Calculated properties

TiZnAl in Imma, No. 74; DFT-r2SCAN; 3d-projected electron count per Ti site in the occupied bands: 3.0; EF-referenced center of mass of the occupied Ti 3d partial DOS: -1.27 eV; 3d-projected electron count per Zn site in the occupied bands: 9.9; EF-referenced center of mass of the occupied Zn 3d partial DOS: -7.78 eV; 3p-projected electron count per Al site in the occupied bands: 3.0; EF-referenced center of mass of the occupied Al 3p partial DOS: -3.56 eV
Cs2Pd3ThS6 in Fmmm, No. 69; r²SCAN+rVV10; mean Bader atomic volume of cesium: 36.7 Å³; mean Bader atomic volume of palladium: 20.0 Å³; mean Bader atomic volume of thorium: 20.5 Å³; mean Bader atomic volume of sulfur: 27.6 Å³
Cr3SBr4Cl3 in P3m1; r²SCAN+U+rVV10; depth of the other spin channel's band edge below the valence band maximum: 0.27 eV; spin splitting between the conduction band edges: 1.06 eV
Hf3Zr3NiBi2 in P-62m, No. 189; DFT-r2SCAN; average QTAIM charge of Hf: 0.87 e; average QTAIM charge of Zr: 1.00 e; average QTAIM charge of Ni: -2.25 e; average QTAIM charge of Bi: -1.68 e